Computed values

[r²SCAN+rVV10] HfF4 adsorption complex on clean W(110), 0.88 intact molecules per nm²: sum of the net atomic Bader charges over the adsorbate = -0.66 e, change in surface work function due to the adsorbate = 0.12 eV